Within DFT-r2SCAN, Cu<sub>3</sub>Pt (Pmm2, orthorhombic) (-3% strain along [010], no Poisson relaxation) is found to have a reflectance at 589 nm of 61.83 %, a refractive index at 589 nm of 2.523, an extinction coefficient at 589 nm of 3.746, a refractive index at 193 nm of 1.371 and an extinction coefficient at 193 nm of 1.703. Y2Pt4ZnGa3 (P-4m2) was studied in DFT-PBEsol, where its reflectance at 589 nm equals 57.59 %, its refractive index at 589 nm equals 1.836, its extinction coefficient at 589 nm equals 3.045 and its extinction coefficient at 193 nm equals 1.807. Ruddlesden-Popper SnSr<sub>2</sub>O<sub>4</sub> (I4/mmm, tetragonal) (P = 3 GPa) was studied in HSE06+BSE, where its reflectance at 589 nm equals 10.86 % and its refractive index at 589 nm equals 1.983. RbKAg2Cl6 (P-1) (at 8 GPa) was studied in TASK, where its reflectance at 589 nm equals 10.86 %, its refractive index at 589 nm equals 0.997, its extinction coefficient at 589 nm equals 0.697, its refractive index at 193 nm equals 1.800 and its extinction coefficient at 193 nm equals 0.032.